Compound, Symmetry, System, Theory, Remark, Energy of substitution [eV]
zinc monoxide, F-43m, "Mn incorporated on the Zn sublattice (Mn_{Zn}), 1 in 27", SOGGA, doubtful: it includes the strain energy of another functional's geometry, 0.48